[r2SCAN+rVV10] SeF (#1): calculated bandgap energy = 1.9 eV
[HSE] LiGd3SiS7 (P63): calculated bandgap energy = 2.9 eV
[r²SCAN] Zr₆ZnGa₂ (#189): calculated bandgap energy = 0.0 eV
[r2SCAN+U+rVV10] TlTiVCl₆ (#15): calculated bandgap energy = 1.2 eV
[r2SCAN+U] V₂O(PO₄)₂ (#62): calculated bandgap energy = 1.1 eV
[r²SCAN] Nb₃CrRu₂ (#65): calculated bandgap energy = 0.0 eV
[HSE] orthorhombic CsH₂AsO₄: calculated bandgap energy = 6.1 eV
[HSE] cubic pyrochlore Ca₂Nb₂O₇: calculated bandgap energy = 2.9 eV [expt.: Ca2Nb2O7 (phase not stated): band gap 4.3 eV (powder)]